DFT results

compound; space group; method; effective DOS N_v (T = 300 K) [cm^-3]; spacing between the uppermost valence band and the next one of like spin [eV]; absolute energy difference between the majority- and minority-spin VBMs [eV]
Cr3Mn3O8; C2/m; r2SCAN+U; 9.8e+19; 0.70; 0.33
Li2O12P3Ti2; Pbcn; r2SCAN+U; 4.5e+20; 0.00; 2.73
Cr2InNa3Se6; C2/m; r2SCAN; 6.6e+19; 0.00; 0.08
Cl6Fr2Os; Fm-3m; r2SCAN+rVV10; 1.1e+21; 1.72; 0.50
CrLaMoO6; P-31c; r2SCAN+U; 2.9e+20; 0.00; 1.39
La3MnO6; Cmc21; r2SCAN+U; 7.9e+20; 0.00; 1.10
Ba2GdO6Sb; R-3; r2SCAN; 3.7e+20; 0.00; 0.06
LuMnO3; Pnma; r2SCAN+U; 1.1e+20; 0.59; 1.75
TlGd(SeO4)2; P-3m1; r2SCAN; 1.9e+21; 0.00; 0.00
CaO20P4V4; P-1; r2SCAN+U; 6.4e+19; 0.28; 1.42
TlPbVCl6; P312; r2SCAN+U+rVV10; 1.5e+20; 0.10; 0.55
β-Mn2O7V2; C2/m; r2SCAN+U; 1.3e+20; 0.19; 1.80